Calculated properties

Task: estimate the PET-OMAD-S (machine-learned potential) result for chalcopyrite MgSnP2.
Answer: highest zone-centre vibration of the computed cell 357.0 cm⁻¹

Task: estimate the r2SCAN result for B-V2O5 [C2/c].
Answer: highest zone-centre vibration of the computed cell 966.2 cm⁻¹

Task: estimate the r2SCAN result for InGa2Al3As4BiSb [Cm].
Answer: highest zone-centre vibration of the computed cell 354.1 cm⁻¹ and energy of mixing from InGa2Al3As4Sb2 and InGa2Al3As4Bi2 in the Cm structure 1.820 meV/atom

Task: estimate the PBEsol result for MgGeAs2 [I-42d].
Answer: highest zone-centre vibration of the computed cell 288.5 cm⁻¹

Task: estimate the HSE06 result for Al3GaAs2Sb2 [C2].
Answer: highest zone-centre vibration of the computed cell 359.1 cm⁻¹ and energy of mixing from Al2AsSb and Ga2AsSb in the I-42d structure 2.342 meV/atom

Q: What does rVV10 give for silicon ditelluride [Ibam]?
A: The highest zone-centre vibration of the computed cell is 379.8 cm⁻¹.

Q: What does EAM (force field) give for TaTi2Ni6Al3 [Immm]?
A: The highest zone-centre vibration of the computed cell is 305.5 cm⁻¹ and the energy of mixing from TiNi2Al and TaNi2Al in the Fm-3m structure is -17.51 meV/atom.

Q: What does HSE06+D3 give for BeZnBr4 [I222]?
A: The highest zone-centre vibration of the computed cell is 504.4 cm⁻¹.

Q: What does PBEsol give for ditantalum pentoxide [Pmmn] (-2% uniaxial strain parallel to [001])?
A: The highest zone-centre vibration of the computed cell is 993.2 cm⁻¹, the energy relative to the unstrained cell is 10.19 meV/atom and the uniaxial stress, positive in tension is -13.13 GPa.

Task: estimate the r²SCAN+D3(BJ)-ATM result for Cs2Rb2Li2BiSb [Pm].
Answer: highest zone-centre vibration of the computed cell 442.7 cm⁻¹ and energy of mixing from CsRbLiSb and CsRbLiBi in the P21/m structure 0.187 meV/atom

Task: estimate the PBEsol result for hexagonal barium dichloride.
Answer: highest zone-centre vibration of the computed cell 220.1 cm⁻¹

Q: What does PBEsol give for KYTe2 [R-3m]?
A: The highest zone-centre vibration of the computed cell is 182.2 cm⁻¹.

Q: What does PET-MAD-S 1.6 (machine-learned potential) give for NiSe [P42/mmc]?
A: The highest zone-centre vibration of the computed cell is 322.8 cm⁻¹.

Task: estimate the SevenNet-0 (machine-learned potential) result for SrMgAlNbO6 [F-43m].
Answer: highest zone-centre vibration of the computed cell 887.0 cm⁻¹

Q: What does r2SCAN give for K6Au2Se3S [R3]?
A: The highest zone-centre vibration of the computed cell is 330.5 cm⁻¹ and the energy of mixing from K3AuSe2 and K3AuS2 in the R-3c structure is 1.258 meV/atom.

Q: What does HSE06 give for CaMg3AsSe2Cl [Immm]?
A: The highest zone-centre vibration of the computed cell is 286.7 cm⁻¹ and the energy of mixing from Ca4AsSe2Cl and Mg4AsSe2Cl in the I4/mmm structure is 24.37 meV/atom.